Crystal; Theory; Height h of Rh above the top atoms of the bare surface [angstrom]; Distance of Rh from the ideal lattice position [angstrom]; Nearest Rh–Cu separation [angstrom]; Bader net atomic charge Q(Rh) [e]; Maximum host-atom displacement [angstrom]
single rhodium solute atom on a substitutional site 2.1 Å below the (111) surface of copper; rev-vdW-DF2; -2.02; 0.03; 2.56; -0.36; 0.06